Calculated properties

Crystal; Space group; System; Theory; Remark; (-/0) thermodynamic transition level above the valence band edge [eV]; Pressure coefficient of the energy separation from the VBM up to the (0/-1) level [meV/GPa]; d(E_C − E_T)/dp, 0/-1 level [meV/GPa]
Si2N2O; Cmc21; B on Si's site next to N on O's site, in its lowest form at each charge; DD-r2SCAN; not checked against measurements; 2.74; 11; 52